formula & space group & method & result \\
\hline
HoCuGe & No. 186 & r²SCAN & 11 component of the elastic stiffness tensor in Voigt notation 207 GPa; 12 component of the elastic stiffness tensor in Voigt notation 68.1 GPa; 13 component of the elastic stiffness tensor in Voigt notation 70.2 GPa; 33 component of the elastic stiffness tensor in Voigt notation 98.5 GPa; 44 component of the elastic stiffness tensor in Voigt notation 77.1 GPa \\
YMg$_3$Cu & No. 65 & r²SCAN & absorptive part of the interband relative permittivity at 0.5 eV 82; absorptive part of the interband relative permittivity at 0.75 eV 51; absorptive part of the interband relative permittivity at 1 eV 46; absorptive part of the interband relative permittivity at 1.25 eV 42; absorptive part of the interband relative permittivity at 1.5 eV 29; absorptive part of the interband relative permittivity at 2 eV 15 \\